| Compound | Symmetry | Theory | Cell volume per atom [Å3/atom] |
|---|---|---|---|
| ZrNb3C4 | Cmmm | SOGGA | 11 |